DFT results

- Si₂BGe in C2/m, #12: r2SCAN (remark: doubtful: a label or description may not fit the structure that was computed) formation enthalpy 0.9 eV per atom